Crystal; Symmetry; Method; Largest shear thickness coupling k2 [%]; Largest clamped film e31f [C/m²]; Largest harvesting figure [GPa]
KSmP2S6; No. 4; r²SCAN; 1.1; 0.19; 0.51